First-principles data

Within r²SCAN+rVV10, N2O adsorbed on bare Si(100), with buckled dimers (p(2×2)) (coverage 0.85 per nm², intact) (remark: at best metastable, as a reacted form is lower in r2SCAN+rVV10) is found to have an E_def,surf of 0.27 eV, an adsorbate deformation energy of 3.03 eV, an interaction energy between the distorted adsorbate and distorted surface of -4.39 eV, a non-local van der Waals contribution to the adsorption energy of -0.13 eV, a ΔZPE_ads of 0.02 eV and a maximum adsorbate vibrational wavenumber (harmonic approximation) of 1494 1/cm.
Within r²SCAN+rVV10, SiMe3Cl adsorbed on amorphous SiO2 with 4.1 OH per nm² (undissociated, 0.69 molecules/nm²) (remark: one small patch, and a learned potential made the glass; the surface is metastable, as it has a lower form) is found to have an E_def,surf of 0.16 eV, an adsorbate deformation energy of 0.05 eV, an interaction energy between the distorted adsorbate and distorted surface of -1.04 eV and a non-local van der Waals contribution to the adsorption energy of -0.41 eV.
Within r²SCAN+rVV10, octafluorocyclobutane adsorbed on bare α-Al2O3(0001) (undissociated, 0.73 molecules/nm²) is found to have an E_def,surf of 0.06 eV, an adsorbate deformation energy of 0.07 eV, an interaction energy between the distorted adsorbate and distorted surface of -0.81 eV and a non-local van der Waals contribution to the adsorption energy of -0.33 eV.
HCl adsorbed on the bare a-HfO2 surface (a = amorphous) (undissociated, 0.84 molecules/nm²) was studied in r²SCAN+rVV10 (remark: one small patch, and a learned potential made the glass; at best metastable, as a reacted form is lower in r2SCAN+rVV10), where its E_def,surf equals 0.07 eV, its adsorbate deformation energy equals 0.00 eV, its interaction energy between the distorted adsorbate and distorted surface equals -0.66 eV, its non-local van der Waals contribution to the adsorption energy equals -0.16 eV, its ΔZPE_ads equals 0.05 eV and its maximum adsorbate vibrational wavenumber (harmonic approximation) equals 2831 1/cm.
CH3(ads) on Si0.5Ge0.5(100)-(2×1)-H, with two H per dimer, one on each atom (undissociated, 0.82 molecules/nm²) was studied in r²SCAN+rVV10 (remark: one random arrangement of the alloy; at best metastable, as a reacted form is lower in r2SCAN+rVV10; a bond of the surface opens), where its E_def,surf equals 2.61 eV, its adsorbate deformation energy equals 0.36 eV, its interaction energy between the distorted adsorbate and distorted surface equals -4.18 eV, its non-local van der Waals contribution to the adsorption energy equals -0.11 eV, its ΔZPE_ads equals 0.17 eV and its maximum adsorbate vibrational wavenumber (harmonic approximation) equals 3102 1/cm.
acetylacetone (enol) adsorbed on hydroxylated hexagonal La2O3(0001), with 10.0 OH per nm² (undissociated, 0.83 molecules/nm²) was studied in r²SCAN+rVV10 (remark: one of several forms of this termination; the surface is metastable, as it has a lower form; at best metastable, as a reacted form is lower in r2SCAN+rVV10; a bond of the surface opens), where its E_def,surf equals 2.12 eV, its adsorbate deformation energy equals 2.43 eV, its interaction energy between the distorted adsorbate and distorted surface equals -5.72 eV and its non-local van der Waals contribution to the adsorption energy equals -0.58 eV.
enol-Hacac/Cu(100) (clean surface) (undissociated, 0.99 molecules/nm²) was studied in r²SCAN+rVV10, where its E_def,surf equals 0.15 eV, its adsorbate deformation energy equals 1.42 eV, its interaction energy between the distorted adsorbate and distorted surface equals -2.51 eV and its non-local van der Waals contribution to the adsorption energy equals -0.62 eV.
Within r²SCAN+rVV10, SiH2(NHtBu)2 adsorbed on β-Si3N4(0001) with 6.0 OH and 6.0 NH per nm² (undissociated, 0.67 molecules/nm²) (remark: the surface is metastable, as it has a lower form) is found to have an E_def,surf of 0.27 eV, an adsorbate deformation energy of 0.09 eV, an interaction energy between the distorted adsorbate and distorted surface of -1.26 eV and a non-local van der Waals contribution to the adsorption energy of -0.51 eV.